DFT results

DFT-PBEsol gives ordered TaAs1.5P0.5 in Cm, #8 a unit-cell parameter a of 9.204 Å, a b of 3.332 Å, a unit-cell parameter c of 7.697 Å, a ρ of 9.957 g cm⁻³, a mean nearest-neighbour distance of 2.565 Å and an angle between the a and c axes of the conventional cell of 119.2 °. DFT (LDA) gives Cd3S2Se in Cm, #8 a computed energy gap of 0.68 eV.